Simulation summary

crystal; symmetry; theory; result
orthorhombic AuPtSc2; Amm2, #38; r2SCAN meta-GGA; "Sc–Pt nearest-neighbor distance 2.73 Å; Sc–Au nearest-neighbor distance 2.77 Å"
monoclinic AuLa6Se5; C2/m, #12; r²SCAN+rVV10; "La–Se nearest-neighbor distance 3.04 Å; La–Au nearest-neighbor distance 3.05 Å"
tetragonal CoLaCaO4; I4mm, #107; r²SCAN+U; "Co–O nearest-neighbor distance 1.88 Å; La–O nearest-neighbor distance 2.32 Å; Ca–O nearest-neighbor distance 2.36 Å"
orthorhombic BiI2F; Immm, #71; r²SCAN+rVV10; "Bi–F nearest-neighbor distance 2.26 Å; Bi–I nearest-neighbor distance 3.09 Å"
FeCoPd2P2; P-4m2; r2SCAN meta-GGA; "Co–P nearest-neighbor distance 2.18 Å; Fe–P nearest-neighbor distance 2.18 Å; Pd–P nearest-neighbor distance 2.30 Å"
rhombohedral Au4Y3; R-3, #148; r2SCAN meta-GGA; "Y–Au nearest-neighbor distance 2.89 Å; dNN(Au–Au) 2.99 Å"
Ca2LaSiN; P4/mmm; r2SCAN meta-GGA; "Ca–N nearest-neighbor distance 2.40 Å; La–N nearest-neighbor distance 2.50 Å; La–Si nearest-neighbor distance 3.39 Å"
orthorhombic BiSnInLa; Pmmm, #47; r²SCAN+rVV10; "In–Sn nearest-neighbor distance 3.40 Å; La–Bi nearest-neighbor distance 3.40 Å"
tetragonal Au3CuBa2As4; P-4m2, #115; r2SCAN meta-GGA; "Au–As nearest-neighbor distance 2.64 Å; Cu–As nearest-neighbor distance 2.66 Å; Ba–Cu nearest-neighbor distance 3.46 Å"
tetragonal AlInMg5; P4/mmm, #123; r2SCAN meta-GGA; "Mg–Al nearest-neighbor distance 2.83 Å; Mg–In nearest-neighbor distance 3.17 Å; dNN(Mg–Mg) 3.17 Å"
orthorhombic CrCuSrTe3; Cmcm, #63; r²SCAN+rVV10; "Cu–Te nearest-neighbor distance 2.58 Å; Cr–Te nearest-neighbor distance 2.82 Å; Sr–Te nearest-neighbor distance 3.35 Å"
C10H15N5O6PbS2; P-1; r²SCAN+rVV10; "O–H nearest-neighbor distance 0.98 Å; N–H nearest-neighbor distance 1.01 Å; C–H nearest-neighbor distance 1.08 Å; C–O nearest-neighbor distance 1.24 Å; C–N nearest-neighbor distance 1.32 Å; dNN(C–C) 1.36 Å"
rhombohedral Zn3Cu4; R-3, #148; r2SCAN meta-GGA; "dNN(Cu–Cu) 2.51 Å; Cu–Zn nearest-neighbor distance 2.51 Å"
CuCo4S8; F-43m; r2SCAN meta-GGA; "Co–S nearest-neighbor distance 2.22 Å; Cu–S nearest-neighbor distance 2.22 Å"
monoclinic Fe2Er2Si2C; C2/m, #12; r2SCAN meta-GGA; "Fe–C nearest-neighbor distance 1.79 Å; Fe–Si nearest-neighbor distance 2.28 Å; Er–C nearest-neighbor distance 2.54 Å"
orthorhombic TiCdO3; Pnma, #62; r2SCAN meta-GGA; "Ti–O nearest-neighbor distance 1.96 Å; Cd–O nearest-neighbor distance 2.25 Å"